Simulation summary

Q: What does PBEsol give for AlGa₃P₄ (P4̄3m) ((001) biaxial strain, ε = +1.5%)?
A: The density ρ is 3.645 g/cm^3, the average nearest-neighbor distance ⟨dNN⟩ is 2.370 Å, the shortest center-to-vertex distance in the P coordination polyhedron is 2.369 Å, the d_max from P to its first coordination shell is 2.373 Å and the (001) out-of-plane strain is -1.411 %.